First-principles data

r2SCAN meta-GGA run on amorphous Ga-Zn-O with Ga:Zn = 1:5, 12 O atoms (those within 4 Å of the defect) at interstitial H (charge -1; as H on metal; nearest metals Zn at 1.7 Å, Zn at 1.7 Å, Ga at 2.9 Å, Zn at 3.2 Å and Zn at 3.2 Å) (remark: not checked against measurements; a learned potential made the glass; usually not the lowest form at this charge; without the cell's charged background, about 0.2 eV higher per unit of positive charge) finished: mean initial-state chemical shift in O 1s binding energy with respect to the same sites in the defect-free host = -0.30 eV